Calculated properties

Within binary-encounter-Bethe (BEB) theory on G0W0 levels//ωB97X-D3(BJ), gaseous SiFCl2 (name: dichlorofluorosilyl radical) (remark: not checked against measurements) is found to have an incident electron energy at maximum ionization cross section of 76 eV.

gaseous Ge(SiH3)2 (name: bis(silyl)germanium) was studied in binary-encounter-Bethe (BEB) theory on G0W0 levels//ωB97X-D3(BJ) (remark: not checked against measurements), where its incident electron energy at maximum ionization cross section equals 53 eV.

gaseous SOF3 (name: trifluorooxosulfur) was studied in binary-encounter-Bethe (BEB) theory on G0W0 levels//ωB97X-D3(BJ) (remark: not checked against measurements), where its incident electron energy at maximum ionization cross section equals 112 eV.

gaseous SiH(OMe)2 (name: hydridodimethoxosilicon) was studied in binary-encounter-Bethe (BEB) theory on G0W0 levels//ωB97X-D3(BJ) (remark: not checked against measurements), where its incident electron energy at maximum ionization cross section equals 78 eV.

gaseous AlMe (name: methylaluminium) was studied in binary-encounter-Bethe (BEB) theory on G0W0 levels//ωB97X-D3(BJ) (remark: not checked against measurements), where its incident electron energy at maximum ionization cross section equals 54 eV.

gaseous InF3(OMe2) (name: (dimethyl ether)trifluoroindium) was studied in binary-encounter-Bethe (BEB) theory on G0W0 levels//ωB97X-D3(BJ) (remark: not checked against measurements), where its incident electron energy at maximum ionization cross section equals 101 eV.

Within binary-encounter-Bethe (BEB) theory on G0W0 levels//ωB97X-D3(BJ), gaseous GeFI (name: fluoroiodogermylene) (remark: not checked against measurements) is found to have an incident electron energy at maximum ionization cross section of 62 eV.

gaseous GaMeF (name: fluoro(methyl)gallium) was studied in binary-encounter-Bethe (BEB) theory on G0W0 levels//ωB97X-D3(BJ) (remark: not checked against measurements), where its incident electron energy at maximum ionization cross section equals 86 eV.

gaseous InBr3(py) (name: tribromo(pyridine)indium) was studied in binary-encounter-Bethe (BEB) theory on G0W0 levels//ωB97X-D3(BJ) (remark: not checked against measurements), where its incident electron energy at maximum ionization cross section equals 68 eV.

gaseous 1-C4F8 (name: octafluoro-1-butene) was studied in binary-encounter-Bethe (BEB) theory on G0W0 levels//ωB97X-D3(BJ) (remark: not checked against measurements), where its incident electron energy at maximum ionization cross section equals 116 eV.

Within binary-encounter-Bethe (BEB) theory on G0W0 levels//ωB97X-D3(BJ), gaseous Mg(iPr-amd)2 (name: bis(N,N'-diisopropylacetamidinato)magnesium) (remark: not checked against measurements) is found to have an incident electron energy at maximum ionization cross section of 72 eV.

Within binary-encounter-Bethe (BEB) theory on G0W0 levels//ωB97X-D3(BJ), gaseous MgH(vinyl) (name: hydrido(vinyl)magnesium) (remark: not checked against measurements) is found to have an incident electron energy at maximum ionization cross section of 60 eV.